DFT results

At the PBEsol level, Cd-site Sb (Sb_Cd) in tetragonal CdSe4TiZn in I-4 (under -3% of biaxial strain in the (001) plane, 1 in 5) shows a lattice constant a of 5.401 Å, a c-axis length of 11.92 Å, a doped-site bond distance d_avg, averaged over the 4 nearest neighbours of 2.724 Å and a per-atom volume change ΔV/V0 of 0.972 %.